DFT results

1. gas-phase reaction IrCp(CO)(py) → IrCp(CO) + pyridine, py: pyridine: a collision-limit estimate on ωB97M-V//PBE0-D3(BJ) (remark: not checked against measurements; a ground state's spin is unsure) log10 of an upper bound on the high-pressure rate constant in s⁻¹ at 200 °C 1.1, log10 of an upper bound on the high-pressure rate constant in s⁻¹ at 300 °C 4.3, log10 of an upper bound on the high-pressure rate constant in s⁻¹ at 400 °C 6.5
2. gas-phase reaction SnCl3(NiPr2) → SnCl3 + NiPr2: a collision-limit estimate on ωB97M-V//PBE0-D3(BJ) (remark: not checked against measurements) log10 of an upper bound on the high-pressure rate constant in s⁻¹ at 200 °C -7.2, log10 of an upper bound on the high-pressure rate constant in s⁻¹ at 300 °C -2.5, log10 of an upper bound on the high-pressure rate constant in s⁻¹ at 400 °C 0.9
3. gas-phase reaction SbCl2(hmds) → SbCl2 + hmds, hmds: bis(trimethylsilyl)amido: a collision-limit estimate on r²SCAN-D4//PBE0-D3(BJ) (remark: not checked against measurements) log10 of an upper bound on the high-pressure rate constant in s⁻¹ at 200 °C -10.0, log10 of an upper bound on the high-pressure rate constant in s⁻¹ at 300 °C -4.6, log10 of an upper bound on the high-pressure rate constant in s⁻¹ at 400 °C -0.8
4. gas-phase reaction Zr(NMe2)3(acac) → Zr(NMe2)2(acac) + NMe2, acac: acetylacetonato: a collision-limit estimate on r²SCAN-D4//PBE0-D3(BJ) (remark: not checked against measurements) log10 of an upper bound on the high-pressure rate constant in s⁻¹ at 200 °C -9.3, log10 of an upper bound on the high-pressure rate constant in s⁻¹ at 300 °C -4.2, log10 of an upper bound on the high-pressure rate constant in s⁻¹ at 400 °C -0.6